CHCHC(CHC)CHC* on Co(0001)
functional: rev-vdW-DF2
minimum adsorbate–surface C–Co distance: 1.83 angstrom
max. C-C bond length (adsorbate): 1.47 angstrom